formula & symmetry & method & result \\
\hline
Mg4IrAu2 & R-3m, rhombohedral & DFT (r2SCAN) & V/N 18 Å3/atom \\
Ca2Cu2Al & C2/c & DFT (r2SCAN) & Ca 3d PDOS at E_F (states/eV/Ca atom) 0.54; Cu 3d PDOS at E_F (states/eV/Cu atom) 0.13; Al 3p PDOS at E_F (states/eV/Al atom) 1.13 \\
Ba2PdCuSn4 & Amm2, orthorhombic & DFT (r2SCAN) & unscreened intraband plasma energy 3.91 eV; minimum unscreened plasma energy over polarizations 2.99 eV; lowest plasmon frequency 11.38 eV; solar absorptance at zero transmittance 47 %; luminous transmittance T_lum for a 10 nm thin film 35 %; spectral width of the hyperbolic regime 0.00 eV \\
TaPd6Ga & P4/mmm, tetragonal & DFT (r2SCAN) & Ta 5d PDOS at E_F (states/eV/Ta atom) 0.20; Pd 4d PDOS at E_F (states/eV/Pd atom) 0.058; Ga 4s PDOS at E_F (states/eV/Ga atom) 0.021; Ga 4p PDOS at E_F (states/eV/Ga atom) 0.28 \\
LaIrGeP & P4/nmm, tetragonal & DFT (r2SCAN) & theoretical band-gap energy (incl. SOC) 0.00 eV \\
phospham (PN2H) & P2/c, monoclinic & DFT (r2SCAN) & shear modulus μ 64.8 GPa; Young's modulus 143 GPa; Poisson's coefficient ν 0.11; theoretical density 2.67 g/cm^3; bulk modulus −V(∂P/∂V) 59.4 GPa; A_U 1.0 \\
Y4SiSbSe2 & P2/m, monoclinic & r2SCAN+rVV10 & Y 4d PDOS at E_F (states/eV/Y atom) 0.37; Si 3p PDOS at E_F (states/eV/Si atom) 0.094; Sb 5s PDOS at E_F (states/eV/Sb atom) 0.002; Sb 5p PDOS at E_F (states/eV/Sb atom) 0.078; Se 4p PDOS at E_F (states/eV/Se atom) 0.050 \\
AgMnAs2O7 & C2 & r2SCAN+U & bulk modulus 100 GPa \\
C13H10Cl2N2O & C2/c, monoclinic & r2SCAN+rVV10 & electron effective mass at 20° from the normal to the ab plane 1.5 m_e; m_e* along b 2.8 m_e; electron mass 2° off the [10−1] direction 4.2 m_e \\
NaLi3MnN3 & R-3, rhombohedral & hybrid DFT (HSE06) & largest unsigned sphere-projected magnetic moment among manganese sites 1.09 μ_B \\
body-centered orthorhombic beryllium hydride & - & DFT (r2SCAN) & 44 component of the elastic stiffness tensor in Voigt notation 33.5 GPa; 55 component of the elastic stiffness tensor in Voigt notation 14.7 GPa; 66 component of the elastic stiffness tensor in Voigt notation 25.0 GPa \\
Bi3InTe6 & Cmc2_1, orthorhombic & r2SCAN+rVV10 & a-axis electron effective mass 0.089 m_e; m_e* along b 0.27 m_e; electron m* (∥ c) 1.3 m_e \\
MgSn2 & I4_1/amd, tetragonal & DFT (r2SCAN) & V/N 25 Å3/atom \\
La2Pt4AgAl3 & P-4m2, tetragonal & DFT (r2SCAN) & shortest Pt–Al distance 2.49 Å; shortest Pt–Ag distance 2.72 Å; shortest La–Pt distance 3.17 Å \\
CsSb(AsO4)2 & P-3 & DFT (r2SCAN) & energy separation ΔE to the next valence band 0.00 eV \\
Li2IrAgH6 & P-3m1, trigonal & hybrid DFT (HSE06) & theoretical minimum direct energy gap 3.77 eV; theoretical band-gap energy (incl. SOC) 2.85 eV; theoretical spin-orbit-corrected direct band-gap energy 3.79 eV \\
La2RuZn & Amm2, orthorhombic & DFT (r2SCAN) & ratio of absorption cross-section to particle volume for a small sphere suspended in water at wavelengths of 400 to 700 nm 15 μm²/μm³; ratio of absorption cross-section to particle volume for a small sphere suspended in water at wavelengths of 700 to 1350 nm 4.7 μm²/μm³ \\
KLaO2 & R-3m, rhombohedral & DFT (r2SCAN) & density of states effective mass for electrons 1.9 m_e; effective density of states in the conduction band at room temperature 6.5e+19 cm⁻³; spacing of the two lowest CBs 1.41 eV; hole effective mass m_p* 3.2 m_e; valence band DOS mass 12 m_e; VB effective density of states at room temperature 1e+21 cm⁻³ \\
AgSn2 & I4/mcm, tetragonal & DFT (r2SCAN) & 11 component of the elastic stiffness tensor in Voigt notation 88.0 GPa; 12 component of the elastic stiffness tensor in Voigt notation 54.2 GPa; 13 component of the elastic stiffness tensor in Voigt notation 53.0 GPa; 33 component of the elastic stiffness tensor in Voigt notation 83.1 GPa; 44 component of the elastic stiffness tensor in Voigt notation 6.3 GPa; 66 component of the elastic stiffness tensor in Voigt notation 14.0 GPa \\
CsZnUTe3 & Cmcm, orthorhombic & r2SCAN+rVV10 & energy above the hull (EAH) 0.0 meV per atom; cohesive energy (E_coh) 3.69 eV/atom; theoretical density 6.10 g/cm^3; heat of formation with spin-orbit effects included -1.002 eV/atom \\
rhodium vanadate (RhVO4) & Cmmm, orthorhombic & DFT (r2SCAN) & average Bader volume of Rh 10.7 Å^3; average Bader volume of V 6.6 Å^3; average Bader volume of O 10.7 Å^3 \\
Sr3Ac2UP6 & C2/m, monoclinic & hybrid DFT (HSE06) & theoretical band gap 1.3 eV \\
AlIrBr6 & C2, monoclinic & hybrid DFT (HSE06) & theoretical band gap 3.2 eV \\
scandium zirconate (Sc4Zr3O12) & P-1, triclinic & DFT (r2SCAN) & 45 component of the elastic stiffness tensor in Voigt notation -8.0 GPa; 46 component of the elastic stiffness tensor in Voigt notation -0.1 GPa; 56 component of the elastic stiffness tensor in Voigt notation -0.8 GPa \\
CeTi2O6 & C2/c, monoclinic & DFT (r2SCAN) & 11 component of the elastic stiffness tensor in Voigt notation 210 GPa; 12 component of the elastic stiffness tensor in Voigt notation 73.6 GPa; 13 component of the elastic stiffness tensor in Voigt notation 134 GPa; 22 component of the elastic stiffness tensor in Voigt notation 225 GPa; 23 component of the elastic stiffness tensor in Voigt notation 145 GPa; 33 component of the elastic stiffness tensor in Voigt notation 282 GPa \\
Y2MgNi4Ga3 & P-4m2 & DFT (r2SCAN) & Y 4d PDOS at E_F (states/eV/Y atom) 0.76; Ni 3d PDOS at E_F (states/eV/Ni atom) 0.50; Ga 4s PDOS at E_F (states/eV/Ga atom) 0.055; Ga 4p PDOS at E_F (states/eV/Ga atom) 0.50 \\
potassium telluride (K2Te) & Fm-3m, cubic & hybrid DFT (HSE06) & theoretical band gap 3.0 eV \\
Li4Cd & C2/m, monoclinic & DFT (r2SCAN) & Drude plasma energy ħΩ_p 6.33 eV; Fermi-surface rms average of v_F 8.59 ×10⁵ m/s; ρλ 10.9 ×10⁻¹⁶ Ω m²; minimum plasma frequency 6.26 eV; maximum plasma energy ħω_p 6.46 eV; ρλ along the most favorable axis 10.4 ×10⁻¹⁶ Ω m² \\
K2RhAgH6 & P-3m1, trigonal & hybrid DFT (HSE06) & theoretical minimum direct energy gap 3.17 eV; theoretical band-gap energy (incl. SOC) 3.13 eV \\
Ni2Cu8Au & C2/m, monoclinic & DFT (r2SCAN) & formation energy from the elements 0.0 eV/atom \\
K5BiO5 & C2, monoclinic & DFT (r2SCAN) & theoretical band gap 1.4 eV \\
Cu6As & R-3m, rhombohedral & DFT (r2SCAN) & V/N 12 Å3/atom \\